{"formula": "MnTh₂CN₂", "sg": "Immm", "xc": "DFT (r2SCAN)", "bulk elastic modulus [GPa]": 186}
{"formula": "Zr₂AgB₃", "sg": "P-3m1", "xc": "DFT (r2SCAN)", "bulk elastic modulus [GPa]": 164}
{"formula": "Mn₂NbSi", "sg": "Fm-3m", "xc": "r²SCAN+rVV10", "bulk elastic modulus [GPa]": 250}
{"formula": "Sc₂TaN₃", "sg": "P6₃/mmc", "xc": "DFT (r2SCAN)", "bulk elastic modulus [GPa]": 266}
{"formula": "V5SiO12", "sg": "P2/m", "xc": "r²SCAN+U", "bulk elastic modulus [GPa]": 270}
{"formula": "TiMnGe", "sg": "P-62m", "xc": "DFT-PBEsol", "bulk elastic modulus [GPa]": 193}
{"formula": "NbMoFeRu₃ZnSn", "sg": "P4/nmm", "xc": "DFT-PBEsol", "bulk elastic modulus [GPa]": 244}
{"formula": "Y3Rh2Sb3", "sg": "P21/m", "xc": "DFT (r2SCAN)", "bulk elastic modulus [GPa]": 94}